Simulation summary

r2SCAN predicts that Rb₂CoAgH₆ (space group P3̄m1) has an electric field gradient V_zz at Rb of 5.29 ×10²¹ V/m², a (V_xx − V_yy)/V_zz at the Rb site of 0.00, a magnitude of the Rb quadrupole coupling constant of 17.1 MHz, a max. NQR freq. (Rb) of 8.54 MHz, an electric field gradient V_zz at Co of 1.53 ×10²¹ V/m² and a (V_xx − V_yy)/V_zz at the Co site of 0.00.
r2SCAN gives Sc2CoPdC (space group P4/mmm) a number of electrons in occupied 2p states per C atom of 3.5 and a DOS-weighted average of E − E_F over occupied C 2p states of -3.82 eV.